{"formula": "CaPd3O4", "sg": "Pm-3n", "case": "point defect H_O, 1/16 substitution", "xc": "GGA-PBE", "remark": "doubtful: it includes the strain energy of another functional's geometry", "substitutional energy [eV]": 2.22}
{"formula": "SnSi3Ge4", "sg": "R3m", "case": "point defect Al_Si (site 1 of 3), 1/12 substitution", "xc": "GGA-PBE", "substitutional energy [eV]": -0.10}
{"formula": "NbMo3C2N2", "sg": "P3m1", "case": "B substituting for C (next to 6 Mo), 1 in 8", "xc": "r2SCAN+rVV10", "substitutional energy [eV]": 0.34}
{"formula": "Ag5O6I", "sg": "R-3c", "case": "point defect Hg_Ag (9-fold site), 1/10 substitution", "xc": "MACE-MPA-0 (machine-learned potential)", "substitutional energy [eV]": 0.13}
{"formula": "YSc2InN4", "sg": "I4/mmm", "case": "point defect Sn_Sc, 1/8 substitution", "xc": "r2SCAN+rVV10", "remark": "doubtful: it includes the strain energy of another functional's geometry", "substitutional energy [eV]": 5.51}
{"formula": "AlVC2", "sg": "R3m", "case": "point defect Ga_Al, 1/7 substitution", "xc": "revPBE", "remark": "doubtful: it includes the strain energy of another functional's geometry", "substitutional energy [eV]": 1.07}
{"formula": "GeSiO4", "sg": "Cmmm", "case": "Ga substituting for Ge, under +1.6% of biaxial strain in the (001) plane ({001} on the underlying tetragonal axes), 1 in 4", "xc": "GGA-PBEsol", "remark": "doubtful: it includes the strain energy of another functional's geometry", "substitutional energy [eV]": 1.24}
{"formula": "tarbuttite (HZn2PO5)", "case": "point defect Cu_Zn (site 1 of 2), 1/8 substitution", "xc": "r2SCAN+rVV10", "remark": "doubtful: it includes the strain energy of another functional's geometry", "substitutional energy [eV]": 2.14}